First-principles data

Q: What does HSE06 hybrid DFT give for WCo₂Zn in P4/mmm, no. 123 (remark: doubtful: it includes the strain energy of another functional's geometry)?
A: The enthalpy of formation is 0.4 eV/atom.

Task: estimate the r2SCAN meta-GGA result for RbPbBi in P6₃mc, no. 186.
Answer: enthalpy of formation -0.4 eV/atom